First-principles data

[B2GP-PLYP-D3(BJ)//ωB97X-D3(BJ)] gaseous TaHCl2⁻, quartet, anion of: dichlorohydridotantalum (remark: a ground state's spin is unsure): electronic energy difference E(doublet) − E(quartet) = 0.05 eV
[r2SCAN with spin–orbit coupling] orthorhombic Ni4YSi (space group Cmmm), a < b setting (remark: not checked against measurements): ρ₀λ product along a (constant mean free path approximation) = 15.0 ×10⁻¹⁶ Ω m², resistivity–mean free path product for transport along b, constant-λ approximation = 9.56 ×10⁻¹⁶ Ω m², ρ₀λ product along c (constant mean free path approximation) = 10.4 ×10⁻¹⁶ Ω m², direction-averaged ρ₀λ product (constant mean free path approximation) = 11.2 ×10⁻¹⁶ Ω m²
[PBEsol on r2SCAN geometries] interstitial Ca in a-C:H (36 at.% H), in charge state +2, EF = (E_VBM + E_CBM)/2, averaged over the most favourable site per cell (remark: not checked against measurements; the glass is a bond-switching model; the glass settled further in some cells): solution energy referenced to bulk Ca = 1.45 eV, E_sol (ref. free Ca atom) = -0.66 eV
[ωB97M-V//PBE0-D3(BJ)] gas-phase reaction Hacac → CH3C(OH)CHCO + CH3, Hacac: acetylacetone (enol): ΔH_rxn at 298 K = 375.4 kJ/mol